Computed values

Calculations on tetragonal LiYH₄ (I4₁/a, tetragonal) with r2SCAN yield a crystallographic density D_x of 2.53 g/cc, an energy relative to competing phases of 78 meV per atom and a cohesive energy (E_coh) of 3.06 eV per atom.
With r²SCAN+U, we obtain for AcFeGe2O7 (P3121) a crystallographic density D_x of 5.70 g/cc and an energy relative to competing phases of 63 meV per atom.
Calculations on orthorhombic LaTaO₄ (lanthanum tantalate) (Cmc2₁, orthorhombic) with r2SCAN yield a crystallographic density D_x of 7.77 g/cc and a cohesive energy (E_coh) of 7.37 eV per atom.
With r2SCAN, we obtain for AcZr2N3 (P63mc) a crystallographic density D_x of 8.75 g/cc, an energy relative to competing phases of 120 meV per atom, a cohesive energy (E_coh) of 6.49 eV per atom and a total density of states (TDOS) at E_F of 0.26 per eV per atom.
With r2SCAN, we obtain for trigonal Ca₄Sm₆Pt₆H (P3̄1m, trigonal) (spin-unpolarized) a crystallographic density D_x of 9.44 g/cc and a total density of states (TDOS) at E_F of 0.473 per eV per atom.
Calculations on tetragonal CdZnGe₂P₄ (I4̄, tetragonal) with r2SCAN yield a crystallographic density D_x of 4.38 g/cc, an energy relative to competing phases of 12 meV per atom and a cohesive energy (E_coh) of 3.20 eV per atom.
Calculations on monoclinic Ga(NH₂)F₂ (Cc, monoclinic) with r2SCAN yield a crystallographic density D_x of 3.84 g/cc, an energy relative to competing phases of 31 meV per atom and a cohesive energy (E_coh) of 3.91 eV per atom.
With r2SCAN, we obtain for tetragonal Nb₃Cu₂Pb₂ (I4/mmm, tetragonal) a crystallographic density D_x of 9.72 g/cc, an energy relative to competing phases of 109 meV per atom, a cohesive energy (E_coh) of 4.58 eV per atom and a total density of states (TDOS) at E_F of 0.60 per eV per atom.
Measurements on PtAs2 (Pa-3) find a density of 10.6 g/cm³ (sperrylite, printed as specific gravity). With r2SCAN, we obtain for sperrylite (platinum diarsenide) a crystallographic density D_x of 10.56 g/cc, an energy relative to competing phases of -327 meV per atom and a cohesive energy (E_coh) of 4.39 eV per atom.
Measurements on IrS2 (Pnma) find a density of 8.43 g/cm³ (300 K) and a cohesive energy of 4.77 eV per atom. With r2SCAN, we obtain for IrS2 (P-1) a crystallographic density D_x of 7.52 g/cc, an energy relative to competing phases of 101 meV per atom, a cohesive energy (E_coh) of 4.76 eV per atom and a total density of states (TDOS) at E_F of 0.12 per eV per atom.
Calculations on monoclinic Ge₃W₂MoO₁₂ (C2/m, monoclinic) with r²SCAN+rVV10 yield a crystallographic density D_x of 7.96 g/cc, an energy relative to competing phases of 30 meV per atom and a cohesive energy (E_coh) of 5.85 eV per atom.
As measured, Mg2SnS4 (Pnma) has a density of 3.237 g/cm³ (orthorhombic, single crystal, calculated from X-ray cell). With r2SCAN, we obtain for olivine-type Mg₂SnS₄ a crystallographic density D_x of 3.21 g/cc, an energy relative to competing phases of 10 meV per atom and a cohesive energy (E_coh) of 3.80 eV per atom.